{"formula": "PdSi₃₁B₁₆P₁₆", "sg": "C2, monoclinic", "xc": "r2SCAN", "largest local moment [μ_B]": 0.33, "magnetization [T]": 0.02}
{"formula": "Ti₇Sn₄", "sg": "R-3m, rhombohedral", "xc": "r2SCAN", "largest local moment [μ_B]": 0.72, "magnetization [T]": 0.00, "magnitude of the spin polarization at the Fermi level [%]": 0.00}
{"formula": "Ca₁₆MnZr₁₅O₄₈", "sg": "P-1, triclinic", "xc": "r²SCAN0", "remark": "the magnetic order is undecided", "largest local moment [μ_B]": 2.73, "magnetization [T]": 0.03}
{"formula": "Zr₂Co₁₇", "sg": "P6₃/mmc, hexagonal", "xc": "r2SCAN", "largest local moment [μ_B]": 1.89, "magnetization [T]": 1.40, "magnitude of the spin polarization at the Fermi level [%]": 52, "E(lowest non-FM order) − E(FM) [meV per magnetic atom]": 90}
{"formula": "Fe₇Ga₃", "sg": "C2/m, monoclinic", "xc": "r2SCAN", "largest local moment [μ_B]": 2.74, "magnetization [T]": 1.67, "magnitude of the spin polarization at the Fermi level [%]": 39, "E(lowest non-FM order) − E(FM) [meV per magnetic atom]": 38}
{"formula": "MnFe₃Al₄", "sg": "P4/mmm, tetragonal", "xc": "r2SCAN", "largest local moment [μ_B]": 2.98, "magnetization [T]": 0.06, "magnitude of the spin polarization at the Fermi level [%]": 15, "E(lowest non-FM order) − E(FM) [meV per magnetic atom]": -77}
{"formula": "CaNi₂F₆", "sg": "Pbcn, orthorhombic", "xc": "r2SCAN", "largest local moment [μ_B]": 1.71, "magnetization [T]": 0.00, "E(lowest non-FM order) − E(FM) [meV per magnetic atom]": -10}
{"formula": "ZrCoSi", "sg": "Pnma, orthorhombic", "xc": "r²SCAN+rVV10", "remark": "the magnetic order is undecided", "largest local moment [μ_B]": 0.81, "magnetization [T]": 0.21, "magnitude of the spin polarization at the Fermi level [%]": 14, "E(lowest non-FM order) − E(FM) [meV per magnetic atom]": 2}
{"formula": "TiVO₃", "sg": "R3c, rhombohedral", "xc": "HSE06", "largest local moment [μ_B]": 2.00, "magnetization [T]": 0.00, "E(lowest non-FM order) − E(FM) [meV per magnetic atom]": -64}
{"formula": "CrOCl", "sg": "Pmmn, orthorhombic", "xc": "r²SCAN+U+rVV10", "remark": "the magnetic order is undecided", "largest local moment [μ_B]": 2.46, "magnetization [T]": 0.74, "E(lowest non-FM order) − E(FM) [meV per magnetic atom]": 0.0}
{"formula": "RuTe8S7O32", "sg": "P1", "xc": "r2SCAN", "largest local moment [μ_B]": 1.91, "magnetization [T]": 0.06}
{"formula": "VW₁₇Se₃₆", "sg": "P-6m2, hexagonal", "xc": "HSE06+D3", "largest local moment [μ_B]": 0.18, "magnetization [T]": 0.00}